Crystal; System; Functional; Remark; Segregation energy from the film center, negative if favorable [eV per Nb]
polar o-phase (Pca21) ZrO₂ (100) film with 6 layers of metal ions and vacuum on both sides; polar along c, 1×2 lateral cell, bare faces, Nb–N co-doping (1 Nb for Zr, 1 N for O) per 51 Å², at the first subsurface cation layer; PBEsol on r2SCAN+rVV10 geometries; "the same calculation in r2SCAN+rVV10 missed its lab check; the doped film is only metastable with the dopants in the middle"; -0.136